Calculated properties

crystal & space group & case & theory & CBM depth below vacuum [eV] \\
\hline
InAlSb2 & I-42d & (101) surface, ending in half a plane of Sb over In, from the bulk band edges & HSE06 & 3.51 \\
BaBAsS4 & Pnma, no. 62 & (101) surface, top layer S, then 2 S, from the bulk band edges & r2SCAN+rVV10 & 3.42 \\
GaIn2Cu3Se6 & C2, no. 5 & (20-1) surface, top layer 3 Se, then Cu3InGa2, from the bulk band edges & HSE06 & 4.66 \\
Cd(H2PO3)2·H2O & P-1, no. 2 & (1-10) surface, top layer H (out of HO), then H, O (out of HO) and O, from the bulk band edges & r2SCAN+rVV10 & 1.91 \\